## HfSiC2 (R3m, no. 160), neutral Hf vacancy, 28-atom cell, chemical potentials of the pure elements
DFT-PBEsol results
remark: doubtful: it includes the strain energy of another functional's geometry
formation enthalpy: 7.5 eV

## Li2KPS4 (I-42m, no. 121), neutral S-on-P antisite defect, 32-atom cell, chemical potentials of the pure elements
optB86b-vdW results
remark: doubtful: it includes the strain energy of another functional's geometry
formation enthalpy: 3.3 eV

## WNb4CN4 (P3m1, no. 156), neutral Nb vacancy (site 2 of 4), 40-atom cell, chemical potentials of the pure elements
DFT (r2SCAN) results
formation enthalpy: 3.8 eV

## 2H-MoTe2 (P6_3/mmc, no. 194), neutral Mo vacancy, 24-atom host supercell, Te-rich regime
rev-vdW-DF2 results
remark: doubtful
formation enthalpy: 2.3 eV

## ordered AlAs0.5Sb0.5 (P3m1, no. 156), neutral Sb vacancy, 36-atom cell, chemical potentials of the pure elements
r²SCAN+D4 results
remark: doubtful: it includes the strain energy of another functional's geometry
formation enthalpy: 3.6 eV

## novgorodovaite (CaCH2O3Cl), neutral Cl-on-Ca antisite defect, 32-atom cell, chemical potentials of the pure elements
PBE+D3 results
remark: doubtful: it includes the strain energy of another functional's geometry
formation enthalpy: 10.6 eV

## zirconium nitride (ZrN) (P6_3/mmc, no. 194), neutral N vacancy, 36-atom host supercell, Zr-rich regime
PET-OMAD-S (machine-learned potential) results
formation enthalpy: -0.6 eV

## fergusonite NbYO4, neutral O vacancy (3-fold site), 24-atom cell, chemical potentials of the pure elements
DFT-PBEsol results
formation enthalpy: 6.2 eV

## Al6P4AsSb (Cm, no. 8), neutral P vacancy (site 4 of 4), 36-atom cell, chemical potentials of the pure elements
SevenNet-l3i5 (machine-learned potential) results
formation enthalpy: 3.9 eV

## Nb2CrB2 (P4/mbm), neutral Nb vacancy, 30-atom cell, from the pure elements
DFT (r2SCAN) results
remark: doubtful: it includes the strain energy of another functional's geometry
formation enthalpy: 5.9 eV

## indium aluminum nitride (In2AlN3) (Cm, no. 8), neutral N vacancy (site 3 of 6), 24-atom cell, chemical potentials of the pure elements
MACE-MPA-0 (machine-learned potential) results
formation enthalpy: 2.5 eV

## ordered Cd0.5Hg0.5S0.5Te0.5 (P3m1, no. 156), neutral Te-on-S antisite defect, 36-atom cell, chemical potentials of the pure elements
DFT-PBE results
formation enthalpy: 0.0 eV